Computed values

wz-AlN with Y on 16.7% of all cation sites, ordered into alternate cation layers along c, stress-free, Al40Y8N48 cell
functional: r²SCAN
remark: not checked against measurements
unit-cell dimension a: 3.227 Å
lattice constant c: 5.109 Å

amorphous HfO2 with 6.7×10¹⁴ OH/cm², reaction [C6H5N]H* + Hf(OtBu)4 → [C6H5N]Hf(OtBu)3* + tBuOH (Hf(OtBu)4 = tetrakis(tert-butoxo)hafnium) at a full inhibitor layer of aniline (bound by aniline + OH* → C6H6N* + H2O; 4.2 per nm²), 1.19 nm² cell, gas at 10 Pa
functional: transition-state theory on r2SCAN+rVV10
remark: not checked against measurements; crowded by its periodic images; from a constrained structure, not a true saddle; one patch of a glass that a learned potential made; the products lie above the transition state; with estimated vibrations
log10 of the prefactor of the reaction from the adsorbed state in s⁻¹ at 250 °C: 8.8
log10(k/s⁻¹) from the adsorbed state at 250 °C: -18.3

the product complex of the gas-phase abstraction MoOF4 + SiH3 → MoOF3 + SiH3F, doublet
functional: PW6B95-D3(BJ)//ωB97X-D3(BJ)
remark: not checked against measurements
ΔH_298 with respect to the isolated reactants: -258.3 kJ/mol

amorphous WO3 slab with a surface OH density of 4.1 per nm², modeling the native oxide on tungsten, reaction Hacac → acac* + H* (by O-H scission; Hacac = acetylacetone (enol)), 1.46 nm² cell, gas at 10 Pa
functional: transition-state theory on ωB97M-V//r2SCAN+rVV10
remark: r2SCAN+rVV10 missed its lab check on sticking probabilities; from a constrained structure, not a true saddle; one patch of a glass that a learned potential made; the product can fall back, so it assumes a further step that takes 1 s; with estimated vibrations
log10 of the net turnover frequency in s⁻¹ at 150 °C, neglecting competing reactions: -1.0
log10 of the net turnover frequency in s⁻¹ at 250 °C, neglecting competing reactions: -3.5
log10 of the net turnover frequency in s⁻¹ at 350 °C, neglecting competing reactions: -5.3
log10 of the net turnover frequency in s⁻¹ at 450 °C, neglecting competing reactions: -6.6

reaction SiClOC(CH3)(CHC(CH3)(O))* → SiOC(CH3)(CHC(CH3)(O))* + Cl* on Ni/Si-terminated NiSi(010) (axes b < a < c)
functional: RPBE//rev-vdW-DF2
remark: not checked against measurements
reaction energy E_rxn, non-interacting separate adsorbates: 0.01 eV

gallium arsenide (F-43m), cleavage fracture on (110) planes, cut between atomic planes 2.00 Å apart, with Ga and As outermost on both sides
functional: r²SCAN
remark: not checked against measurements
relaxed W_sep (1×1 cell, total for the two surfaces): 1.431 J m⁻²
sum of the unrelaxed surface energies of the two cleavage faces (γ1 + γ2): 2.50 J m⁻²
theoretical cohesive strength for rigid-block separation: 16.5 GPa
opening δ at σ_max: 0.6 Å
unrelaxed cleavage energy per broken bond: 1.77 eV

gaseous tetramethoxysilane (Si(OMe)4), O atom (bonded to C and Si; one of 4 alike), isolated molecule
functional: PBEsol ΔSCF on r2SCAN+rVV10 geometries
vacuum-referenced O 1s core-level binding energy calibrated against one experimental peak: 538.11 eV
shift in O 1s core ionisation energy relative to oxygen attached to 2 H in H2O gas: -1.79 eV

slab of Pca2_1 ZrO2(111) in contact on both sides with the (111) surface of short-circuited copper electrodes, 6 cation planes thick, fcc Cu strained to fit the film, abrupt single-domain model, polarization counted from cubic fluorite
functional: LDA on r2SCAN+rVV10 geometries
remark: the same calculation in HSE06 missed its lab check; the electrode is strained by up to 5.3%
electron Schottky barrier height with polarization pointing away from the interface: 1.24 eV
electron injection barrier at the electrode to which the polarization points: 1.08 eV
p-type Schottky barrier with polarisation pointing away from the interface: 2.56 eV
Φp (P pointing toward the interface): 2.71 eV